Si: the Si(001) surface with 1 As, 1 P and 3 H added, structure 8e0396 | PBEsol | energy difference ΔE with respect to the starting configuration: -0.37 eV